Calculated properties

Crystal & Space group & Case & Theory & Remark & Result \\
\hline
LaRuNAs & P4/nmm & (100) surface, 8.1 Å film & PBEsol & - & surface energy γ 1.37 J m⁻² \\
magnesium vanadium oxide (MgV2O4) & I4_1/amd, tetragonal & - & r2SCAN-L & doubtful: the cells may differ in a second way, such as a distortion that only some of them made, so their differences needn't come from the stated change & DOS near E_F (about ±0.4 eV) 0.523 states/eV per atom \\
Ru4Pt intermetallic & P6_3/mmc, hexagonal & (10-10) facet, 7.0 Å slab & HSE06 & - & calculated E_gap 0.00 eV \\
Sc5PdNi4 & P4/mmm & (110) surface, 8.9 Å film & r2SCAN & - & average nearest-neighbor distance 2.596 Å; extent of the slab's atomic coordinates along the surface normal 6.919 Å; separation of the closest pair of atoms 2.496 Å \\
Ta4Mo3 intermetallic & R-3m, rhombohedral & Ta(Mo)^0 center (next to 1 Mo and 7 Ta), supercell size: 28 atoms, chemical potential limit: Mo-rich & rMS-RPBEl & doubtful: it includes the strain energy of another functional's geometry & formation energy 0.75 eV \\
zircon-type ZrSiO4 & - & B(Si) center, 1 out of 8 & HSE06 & - & substitution energy 4.52 eV \\
ordered In0.4Al0.6P & C2, monoclinic & - & PBEsol & - & cell volume per atom 22.2 A^3/atom \\
tetragonal PbTiO3 & P4mm & As substituting for Ti, 1 in 8 & r2SCAN & - & calculated largest gap near E_F 0.905 eV; calculated gap between the highest occupied and lowest unoccupied levels 0.723 eV \\
calcium rhodium antimonide (CaRhSb2) & R3m, rhombohedral & (11-20) facet, 6.4 Å slab & HSE06 & - & DOS near E_F (about ±0.2 eV) 0.354 states/eV per atom \\
barium strontium calcium oxide (Ba2SrCaO4) & P2/m, monoclinic & Va(Ba)^0 center (site 1 of 2), 32 atoms per supercell & r2SCAN & - & total spin magnetic moment of the cell 2 Bohr magnetons; maximum local spin moment 0.450 Bohr magnetons \\
(0 1 0)-oriented ordered Ga0.5Al0.5N surface & Pna2_1, orthorhombic & 9.4 Å slab & CHGNet 0.3.0 (machine-learned potential) & - & surface energy γ 1.36 J m⁻² \\
MgLi2SiSeS3 & Cm, monoclinic & - & PBEsol & - & G_VRH 17.49 GPa; polycrystalline Young's modulus (Hill) 46.30 GPa; ω_max(Γ) of the simulation cell 516.8 1/cm; mixing enthalpy with respect to I-42m MgLi2SiS4 and I-42m MgLi2SiSe4 2.925 meV/atom; ν_VRH 0.324; longitudinal sound velocity v_l (polycrystalline) 5.238 km/s \\